First-principles data

## Fe3Pu(BO3)4 in C2, 57Fe Mössbauer spectrum
DFT-r2SCAN results
average isomer shift relative to α-Fe: 0.54 mm/s

## C₁₄H₈BrFe₂NO₆S₂ in P-1, Mössbauer signal from 57Fe nuclei
r2SCAN+rVV10 results
average isomer shift relative to α-Fe: -0.20 mm/s

## Zr₂Fe₂RhIrAl₂ in P-4m2, Mössbauer signal from 57Fe nuclei
DFT-r2SCAN results
average isomer shift relative to α-Fe: 0.31 mm/s

## FeAsP in P2/m, Mössbauer signal from 57Fe nuclei
DFT-r2SCAN results
average isomer shift relative to α-Fe: 0.16 mm/s